V_O near the orthorhombic HfO2(100)/amorphous SiO2 interface, layer: amorphous SiO2, distance from interface 2: 5.9 Å, bonded atoms: 2 Si by TASK (remark: one site in one model; shallow levels aren't counted) -> thermodynamically stable charge state at EF = E_VBM of orthorhombic HfO2 2 e, lowest-energy charge state with the Fermi level at the conduction-band minimum of orthorhombic HfO2 0.00 e